Relaxed structures from a DFT study of Zr(NMe2)4 adsorbed on Si(100)-(2×1), with one NH2 and one H on each dimer, and every NH2 on the same side of the row

They can include metastable forms and reference structures, such as a clean host or a free molecule. Learned potentials proposed many of the starting structures, and made any amorphous part.

A slab (C8H52N8Si56Zr), relaxed in r2SCAN+rVV10 with the first 32 atoms held:
125
Lattice="10.8715 0 0 0 10.8715 0 0 0 35" pbc="T T F"
H 0.806 0.806 5.006
H 6.239 0.804 5
H 1.912 1.912 5.006
H 7.35 1.914 5
H 3.524 3.524 5.006
H 8.957 3.522 5
H 4.63 4.63 5.006
H 10.068 4.632 5
H 0.804 6.239 5
H 6.242 6.242 5.006
H 7.348 7.348 5.006
H 1.914 7.35 5
H 3.522 8.957 5
H 8.959 8.959 5.006
H 4.632 10.068 5
H 10.066 10.066 5.006
Si 0 0 5.928
Si 5.436 0 5.928
Si 2.718 2.718 5.928
Si 8.154 2.718 5.928
Si 0 5.436 5.928
Si 5.436 5.436 5.928
Si 2.718 8.154 5.928
Si 8.154 8.154 5.928
Si 4.077 1.359 7.287
Si 9.513 1.359 7.287
Si 1.359 4.077 7.287
Si 6.795 4.077 7.287
Si 4.077 6.795 7.287
Si 9.513 6.795 7.287
Si 1.359 9.513 7.287
Si 6.795 9.513 7.287
Si 8.131 0.024 8.643
Si 5.46 2.691 8.641
Si 10.847 2.743 8.646
Si 8.178 5.414 8.644
Si 2.693 5.459 8.641
Si 0.02 8.132 8.644
Si 5.414 8.177 8.645
Si 2.74 10.851 8.644
Si 1.357 1.361 9.921
Si 4.073 4.071 9.908
Si 6.798 6.795 9.92
Si 9.509 9.514 9.921
Si 6.799 1.36 10.084
Si 9.512 4.079 10.089
Si 1.354 6.793 10.08
Si 4.079 9.515 10.081
Si 2.722 2.718 11.236
Si 5.443 5.415 11.219
Si 8.157 8.152 11.244
Si 0.004 10.867 11.236
Si 8.158 2.714 11.491
Si 0.002 5.436 11.491
Si 2.723 8.144 11.469
Si 5.447 10.868 11.482
Si 9.597 1.281 12.73
Si 4.014 1.434 12.716
Si 1.44 4.002 12.731
Si 6.718 4.149 12.731
Si 4.155 6.695 12.689
Si 9.441 6.874 12.739
Si 6.892 9.451 12.738
Si 1.294 9.578 12.712
Si 2.214 0.508 13.908
Si 7.638 5.948 13.946
Si 5.91 7.668 13.925
Si 10.375 8.671 13.949
Si 0.496 2.229 13.971
Si 4.921 3.228 13.95
Si 3.203 4.944 13.989
Si 8.665 10.398 14.008
H 2.619 0.11 15.291
H 5.319 2.81 15.332
H 8.044 5.529 15.32
H 10.819 8.269 15.321
H 4.941 9.184 15.416
N 10.851 2.74 15.543
N 5.243 8.214 15.504
N 8.309 0.086 15.612
N 2.647 5.32 15.594
H 7.881 1.002 15.668
H 1.737 5.759 15.654
H 4.388 7.684 15.685
H 10.351 2.063 16.106
H 0.651 3.246 16.107
H 3.275 5.753 16.273
H 7.839 10.326 16.268
H 7.889 7.481 16.511
H 6.171 5.8 16.594
H 9.19 8.622 16.862
H 4.974 4.552 16.953
H 3.79 1.014 17.097
H 1.96 10.113 17.184
C 8.337 8.086 17.304
C 5.519 5.408 17.381
H 5.351 0.616 17.828
C 4.271 0.457 17.913
N 4.622 6.436 17.873
N 7.366 9.001 17.867
N 3.962 9.915 17.86
H 2.35 8.574 17.96
C 2.544 9.651 17.993
H 8.76 7.395 18.055
Zr 5.351 8.425 18.085
H 6.169 4.992 18.171
H 8.774 10.487 18.401
H 3.09 5.094 18.462
H 3.938 0.913 18.859
C 3.73 5.886 18.881
C 7.99 9.862 18.857
H 2.144 10.034 18.945
H 3.079 6.662 19.289
H 7.253 10.527 19.313
H 4.281 5.44 19.724
H 8.463 9.286 19.667
H 6.752 6.929 20.026
N 5.314 8.463 20.148
H 3.937 9.959 20.618
C 6.204 7.513 20.779
C 4.59 9.242 21.118
H 5.664 6.794 21.414
H 6.956 8.007 21.413
H 3.965 8.611 21.771
H 5.267 9.805 21.78

A slab (C8H52N8Si56Zr), relaxed in r2SCAN+rVV10 with the first 32 atoms held:
125
Lattice="10.8715 0 0 0 10.8715 0 0 0 35" pbc="T T F"
H 0.806 0.806 5.006
H 6.239 0.804 5
H 1.912 1.912 5.006
H 7.35 1.914 5
H 3.524 3.524 5.006
H 8.957 3.522 5
H 4.63 4.63 5.006
H 10.068 4.632 5
H 0.804 6.239 5
H 6.242 6.242 5.006
H 7.348 7.348 5.006
H 1.914 7.35 5
H 3.522 8.957 5
H 8.959 8.959 5.006
H 4.632 10.068 5
H 10.066 10.066 5.006
Si 0 0 5.928
Si 5.436 0 5.928
Si 2.718 2.718 5.928
Si 8.154 2.718 5.928
Si 0 5.436 5.928
Si 5.436 5.436 5.928
Si 2.718 8.154 5.928
Si 8.154 8.154 5.928
Si 4.077 1.359 7.287
Si 9.513 1.359 7.287
Si 1.359 4.077 7.287
Si 6.795 4.077 7.287
Si 4.077 6.795 7.287
Si 9.513 6.795 7.287
Si 1.359 9.513 7.287
Si 6.795 9.513 7.287
Si 8.129 0.022 8.642
Si 5.457 2.695 8.644
Si 10.851 2.741 8.645
Si 8.177 5.415 8.645
Si 2.695 5.459 8.643
Si 0.025 8.127 8.642
Si 5.412 8.179 8.645
Si 2.743 10.849 8.645
Si 1.363 1.359 9.921
Si 4.074 4.078 9.92
Si 6.795 6.798 9.92
Si 9.509 9.506 9.911
Si 6.792 1.356 10.08
Si 9.517 4.079 10.082
Si 1.363 6.795 10.084
Si 4.078 9.514 10.089
Si 2.723 2.716 11.245
Si 5.441 5.431 11.233
Si 8.16 8.151 11.239
Si 0.008 10.852 11.22
Si 8.162 2.707 11.469
Si 0.013 5.43 11.484
Si 2.724 8.148 11.489
Si 5.441 10.87 11.491
Si 9.594 1.261 12.695
Si 4.008 1.436 12.737
Si 1.46 4.014 12.741
Si 6.731 4.141 12.707
Si 4.163 6.715 12.729
Si 9.451 6.866 12.72
Si 6.878 9.436 12.735
Si 1.284 9.582 12.728
Si 2.207 0.506 13.944
Si 0.483 2.229 13.93
Si 4.944 3.232 13.945
Si 7.648 5.94 13.91
Si 10.362 8.662 13.949
Si 3.236 4.96 14.01
Si 5.931 7.662 13.972
Si 8.644 10.377 13.99
H 2.614 0.084 15.317
H 5.396 2.828 15.313
H 8.045 5.536 15.295
H 10.761 8.248 15.331
H 10.381 3.731 15.433
N 10.713 2.77 15.519
N 5.409 8.167 15.544
N 2.888 5.521 15.616
N 8.099 10.747 15.599
H 7.193 0.324 15.666
H 9.88 2.217 15.734
H 2.446 6.431 15.671
H 4.904 7.487 16.099
H 6.078 8.668 16.115
H 8.735 0.305 16.272
H 2.433 4.886 16.28
H 2.555 2.102 16.442
H 0.844 0.439 16.678
H 3.84 3.227 16.893
H 10.508 10.041 16.896
H 9.383 6.453 16.997
C 2.982 2.658 17.281
H 7.497 4.755 17.3
C 0.144 0.007 17.401
H 0.094 6.044 17.674
C 9.887 5.935 17.826
N 10.083 1.009 17.883
N 1.995 3.534 17.876
N 9.524 4.535 17.888
H 3.392 1.924 17.996
Zr 10.847 2.985 18.105
C 8.107 4.338 18.114
H 7.873 3.27 18.184
H 0.744 10.429 18.212
H 8.566 10.5 18.422
H 3.385 5.02 18.451
H 9.62 6.469 18.751
C 9.178 0.432 18.862
C 2.608 4.377 18.89
H 7.774 4.813 19.05
H 8.5 1.19 19.258
H 1.863 5.023 19.361
H 3.085 3.786 19.688
H 9.717 10.864 19.716
H 1.218 1.324 20.038
N 10.818 2.999 20.168
H 9.63 4.647 20.649
C 0.761 1.98 20.793
C 10.228 3.88 21.143
H 1.581 2.412 21.387
H 0.177 1.334 21.467
H 9.574 3.338 21.845
H 0.121 4.388 21.753

A slab (C8H52N8Si56Zr), relaxed in r2SCAN+rVV10 with the first 32 atoms held:
125
Lattice="10.8715 0 0 0 10.8715 0 0 0 35" pbc="T T F"
H 0.806 0.806 5.006
H 6.239 0.804 5
H 1.912 1.912 5.006
H 7.35 1.914 5
H 3.524 3.524 5.006
H 8.957 3.522 5
H 4.63 4.63 5.006
H 10.068 4.632 5
H 0.804 6.239 5
H 6.242 6.242 5.006
H 7.348 7.348 5.006
H 1.914 7.35 5
H 3.522 8.957 5
H 8.959 8.959 5.006
H 4.632 10.068 5
H 10.066 10.066 5.006
Si 0 0 5.928
Si 5.436 0 5.928
Si 2.718 2.718 5.928
Si 8.154 2.718 5.928
Si 0 5.436 5.928
Si 5.436 5.436 5.928
Si 2.718 8.154 5.928
Si 8.154 8.154 5.928
Si 4.077 1.359 7.287
Si 9.513 1.359 7.287
Si 1.359 4.077 7.287
Si 6.795 4.077 7.287
Si 4.077 6.795 7.287
Si 9.513 6.795 7.287
Si 1.359 9.513 7.287
Si 6.795 9.513 7.287
Si 8.13 0.026 8.643
Si 5.459 2.698 8.644
Si 10.848 2.74 8.642
Si 8.171 5.415 8.646
Si 2.697 5.461 8.644
Si 0.026 8.133 8.643
Si 5.41 8.177 8.644
Si 2.742 10.844 8.644
Si 1.358 1.355 9.914
Si 4.083 4.085 9.921
Si 6.783 6.793 9.924
Si 9.516 9.518 9.914
Si 6.792 1.36 10.083
Si 9.51 4.074 10.079
Si 1.369 6.803 10.082
Si 4.076 9.509 10.089
Si 2.728 2.709 11.219
Si 8.154 8.157 11.219
Si 0.005 10.869 11.24
Si 5.428 5.44 11.263
Si 8.155 2.712 11.483
Si 0.011 5.432 11.461
Si 2.732 8.145 11.503
Si 5.442 10.864 11.484
Si 9.599 1.292 12.73
Si 4.005 1.432 12.719
Si 1.457 4.008 12.695
Si 6.727 4.149 12.735
Si 9.444 6.865 12.686
Si 6.89 9.441 12.722
Si 1.293 9.588 12.733
Si 4.172 6.733 12.784
Si 2.208 0.523 13.944
Si 4.929 3.218 13.947
Si 7.672 5.946 13.929
Si 10.358 8.649 13.913
Si 0.516 2.252 13.954
Si 3.214 4.935 13.986
Si 5.976 7.687 14.011
Si 8.676 10.382 13.97
H 2.604 0.164 15.342
H 5.327 2.792 15.326
H 8.151 5.539 15.286
H 10.728 8.226 15.297
N 0.211 2.804 15.582
N 2.649 5.343 15.627
H 2.084 6.195 15.609
N 5.69 8.253 15.619
N 8.375 10.856 15.617
H 10.465 3.602 15.677
H 5.296 9.181 15.7
H 7.911 0.872 15.76
H 2.021 4.602 15.955
H 7.95 10.157 16.215
H 10.803 2.097 16.252
H 5.267 7.63 16.318
H 5.47 4.888 16.545
H 1.43 9.188 16.605
H 6.781 6.011 16.917
H 2.489 2.275 17.042
H 3.942 3.262 17.222
H 3.058 8.832 17.195
C 5.925 5.475 17.349
H 10.407 7.664 17.38
C 1.996 8.79 17.459
C 3.072 2.872 17.761
N 1.607 7.435 17.785
N 4.966 6.4 17.917
H 6.336 4.771 18.093
Zr 2.941 5.918 18.229
C 0.218 7.345 18.182
N 2.296 3.946 18.335
H 1.832 9.482 18.301
H 10.829 6.314 18.443
H 6.415 7.872 18.371
H 3.449 2.18 18.532
H 0.463 2.901 18.534
C 5.617 7.293 18.863
C 1.201 3.455 19.136
H 0.002 7.974 19.06
H 4.9 8.002 19.284
H 0.683 4.282 19.628
H 6.076 6.749 19.702
H 1.55 2.77 19.924
N 2.852 6.24 20.274
H 2.062 8.181 20.291
H 3.681 4.347 20.659
C 2.466 7.438 20.98
C 3.38 5.253 21.193
H 3.319 7.896 21.507
H 4.257 5.63 21.741
H 1.7 7.23 21.744
H 2.633 4.96 21.948

A slab (C8H52N8Si56Zr), relaxed in r2SCAN+rVV10 with the first 32 atoms held:
125
Lattice="10.8715 0 0 0 10.8715 0 0 0 35" pbc="T T F"
H 0.806 0.806 5.006
H 6.239 0.804 5
H 1.912 1.912 5.006
H 7.35 1.914 5
H 3.524 3.524 5.006
H 8.957 3.522 5
H 4.63 4.63 5.006
H 10.068 4.632 5
H 0.804 6.239 5
H 6.242 6.242 5.006
H 7.348 7.348 5.006
H 1.914 7.35 5
H 3.522 8.957 5
H 8.959 8.959 5.006
H 4.632 10.068 5
H 10.066 10.066 5.006
Si 0 0 5.928
Si 5.436 0 5.928
Si 2.718 2.718 5.928
Si 8.154 2.718 5.928
Si 0 5.436 5.928
Si 5.436 5.436 5.928
Si 2.718 8.154 5.928
Si 8.154 8.154 5.928
Si 4.077 1.359 7.287
Si 9.513 1.359 7.287
Si 1.359 4.077 7.287
Si 6.795 4.077 7.287
Si 4.077 6.795 7.287
Si 9.513 6.795 7.287
Si 1.359 9.513 7.287
Si 6.795 9.513 7.287
Si 8.13 0.021 8.642
Si 5.45 2.698 8.644
Si 10.852 2.744 8.645
Si 8.182 5.414 8.643
Si 2.691 5.458 8.646
Si 0.023 8.125 8.64
Si 5.414 8.178 8.643
Si 2.741 10.854 8.645
Si 1.367 1.371 9.926
Si 4.063 4.072 9.928
Si 6.801 6.797 9.915
Si 9.511 9.502 9.911
Si 6.791 1.361 10.073
Si 9.526 4.087 10.085
Si 1.352 6.789 10.087
Si 4.074 9.512 10.079
Si 5.44 5.434 11.218
Si 8.163 8.146 11.244
Si 0.012 10.855 11.212
Si 2.709 2.727 11.278
Si 8.163 2.718 11.457
Si 0.012 5.431 11.513
Si 2.717 8.145 11.474
Si 5.438 10.868 11.472
Si 9.603 1.282 12.674
Si 4.008 1.414 12.736
Si 6.735 4.151 12.695
Si 4.167 6.727 12.705
Si 6.881 9.454 12.716
Si 1.292 9.586 12.716
Si 1.445 4.021 12.803
Si 9.44 6.865 12.754
Si 2.195 0.511 13.941
Si 4.963 3.21 13.916
Si 7.616 5.946 13.933
Si 5.944 7.679 13.944
Si 10.359 8.687 13.938
Si 8.668 10.409 13.946
Si 0.453 2.224 13.972
Si 3.297 4.95 13.992
H 2.57 0.086 15.33
H 5.381 2.854 15.312
H 7.914 5.554 15.343
H 10.745 8.361 15.348
N 10.631 2.627 15.497
N 8.355 0.085 15.582
H 7.754 0.899 15.646
N 5.621 8.166 15.591
N 3.18 5.459 15.65
H 5.129 9.044 15.699
H 10.213 5.362 15.785
H 2.655 6.297 15.863
H 10.081 1.912 15.956
H 0.167 3.275 16.162
H 5.156 7.462 16.152
H 7.995 10.247 16.21
H 3.041 4.764 16.384
H 3.512 2.27 16.633
H 0.523 6.4 16.593
C 10.477 5.824 16.747
H 9.677 6.539 16.992
H 1.807 2.109 17.07
H 8.961 3.689 17.271
C 2.804 2.28 17.476
H 3.453 8.173 17.63
N 10.66 4.834 17.794
H 3.063 1.421 18.115
H 4.945 3.904 18.08
C 9.413 4.183 18.142
N 2.856 3.522 18.211
H 1.06 8.499 18.189
H 4.296 6.743 18.254
H 8.675 4.905 18.522
C 3.54 7.494 18.494
C 4.152 3.746 18.826
N 2.278 6.867 18.799
H 9.576 3.429 18.917
Zr 1.535 4.95 18.891
C 1.233 7.841 19.054
H 0.277 7.342 19.27
H 3.913 8.097 19.336
H 4.452 2.905 19.468
H 4.133 4.644 19.464
H 1.466 8.48 19.919
H 1.006 2.426 20.315
N 1.04 4.464 20.828
C 0.847 3.074 21.184
H 10.701 2.885 21.557
H 1.011 6.385 21.668
H 1.548 2.749 21.968
C 0.859 5.343 21.96
H 10.718 5.256 22.384
H 1.569 5.118 22.77

A slab (H28N4Si56), relaxed in r2SCAN+rVV10 with the first 32 atoms held:
88
Lattice="10.8715 0 0 0 10.8715 0 0 0 28" pbc="T T F"
H 0.806 0.806 5.006
H 6.239 0.804 5
H 1.912 1.912 5.006
H 7.35 1.914 5
H 3.524 3.524 5.006
H 8.957 3.522 5
H 4.63 4.63 5.006
H 10.068 4.632 5
H 0.804 6.239 5
H 6.242 6.242 5.006
H 7.348 7.348 5.006
H 1.914 7.35 5
H 3.522 8.957 5
H 8.959 8.959 5.006
H 4.632 10.068 5
H 10.066 10.066 5.006
Si 0 0 5.928
Si 5.436 0 5.928
Si 2.718 2.718 5.928
Si 8.154 2.718 5.928
Si 0 5.436 5.928
Si 5.436 5.436 5.928
Si 2.718 8.154 5.928
Si 8.154 8.154 5.928
Si 4.077 1.359 7.287
Si 9.513 1.359 7.287
Si 1.359 4.077 7.287
Si 6.795 4.077 7.287
Si 4.077 6.795 7.287
Si 9.513 6.795 7.287
Si 1.359 9.513 7.287
Si 6.795 9.513 7.287
Si 8.131 0.024 8.643
Si 5.458 2.699 8.643
Si 10.848 2.741 8.644
Si 8.173 5.415 8.644
Si 2.695 5.459 8.644
Si 0.025 8.132 8.643
Si 5.412 8.177 8.645
Si 2.741 10.846 8.642
Si 1.36 1.357 9.916
Si 4.079 4.082 9.923
Si 6.791 6.793 9.925
Si 9.515 9.513 9.917
Si 6.794 1.361 10.079
Si 9.51 4.08 10.081
Si 1.362 6.798 10.082
Si 4.074 9.509 10.084
Si 2.726 2.709 11.23
Si 8.161 8.149 11.233
Si 0.008 10.865 11.236
Si 5.43 5.441 11.253
Si 8.154 2.717 11.48
Si 0.003 5.436 11.476
Si 2.727 8.142 11.49
Si 5.442 10.866 11.473
Si 9.596 1.288 12.718
Si 4.007 1.42 12.721
Si 1.434 3.995 12.707
Si 6.725 4.15 12.731
Si 9.445 6.867 12.728
Si 6.885 9.447 12.714
Si 1.293 9.58 12.726
Si 4.154 6.722 12.762
Si 2.202 0.515 13.928
Si 4.928 3.218 13.935
Si 7.652 5.943 13.943
Si 10.361 8.668 13.94
Si 0.487 2.239 13.96
Si 3.203 4.907 13.967
Si 5.971 7.672 13.967
Si 8.665 10.392 13.964
H 2.585 0.137 15.328
H 5.298 2.845 15.341
H 8.018 5.577 15.348
H 10.737 8.288 15.34
N 10.842 2.78 15.521
N 8.339 0.043 15.597
N 2.663 5.144 15.616
N 5.732 8.195 15.619
H 7.839 0.92 15.68
H 1.919 5.818 15.753
H 5.088 8.963 15.764
H 10.367 2.107 16.11
H 0.642 3.317 16.055
H 7.888 10.227 16.19
H 3.372 5.287 16.322
H 5.559 7.482 16.314
